- ScTi₂AlC (P4/mmm, no. 123): DFT (r2SCAN) heat of formation -0.6 eV atom⁻¹
- C₈H₆BrCl₃O (P-1, no. 2): r2SCAN+rVV10 shifted to the HSE06 gap long-wavelength refractive index 1.80, high-frequency dielectric constant 3.23, refractive index at a wavelength of 589 nm 1.84, static electronic birefringence 0.305, optical anisotropy Δn (589 nm) 0.341, Vd 26
- Ba₄Pt₂Br (R-3m, no. 166): r2SCAN+rVV10 Bader volume averaged over Ba sites 36.7 Å³, Bader volume averaged over Pt sites 41.9 Å³, Bader volume averaged over Br sites 42.3 Å³
- LaCu₂Sn (P6₃/mmc, no. 194): DFT (r2SCAN) average volume per atom 21 Å^3/atom
- ordered LaIn₀.₅Al₂.₅ (Amm2, no. 38): DFT (r2SCAN) bulk elastic modulus 63 GPa
- Ti₃Nb₃Pt₂ (R32, no. 155): DFT (r2SCAN) heat of formation -0.6 eV atom⁻¹
- CuMn4O8 (C2/m): r2SCAN+U shifted to the HSE06 gap calculated onset energy in excess of the band gap Eg 0.48 eV, photon energy hν at the 10 per micron onset of direct absorption 3.35 eV, absorption coefficient at 589 nm from direct transitions 0.00 per μm, photovoltaic efficiency limit of a 0.5 μm film from direct optical transitions 5.4 %
- BiCuSnTe₃ (P2₁/m, no. 11): r2SCAN+rVV10 heat of formation -0.2 eV atom⁻¹
- C18H17NO (P-1): r2SCAN+rVV10 shifted to the HSE06 gap refractive index at 40° from [001] at a wavelength of 589 nm 1.72, refractive index at 589 nm in a direction 46° from the b axis 1.87, refractive index n at 43° from [100] (λ = 589 nm) 1.94
- NiSn(SO₄)₂ (C2/m, no. 12): hybrid DFT (HSE06) calculated VBM–CBM gap 5.0 eV
- C₅H₅BF₄KNO (Pbcm, no. 57): r2SCAN+rVV10 shifted to the HSE06 gap refractive index along the a axis at 589 nm 1.69, refractive index n along [010] at λ = 589 nm 1.69, index of refraction along c at a wavelength of 589 nm 1.44
- PbGa2I6 (R3): r2SCAN + SOC band gap Eg including spin-orbit coupling (r2SCAN) 1.99 eV